DFT results

formula	case	functional	remark	lowest unoccupied level of the slab (after the step, with any gaseous product gone, relative to vacuum) [eV]
Si(100)-2×1 with the dangling bond of every dimer atom saturated by one F	etch step (*Si)2(*SiF)SiF + H2O(g) → (*Si)2(*SiF)Si(OH) + HF(g) (H2O replacing F), cell area 1.18 nm²	r2SCAN+rVV10	its k-points omit Γ, so the gap may be too wide	-4.98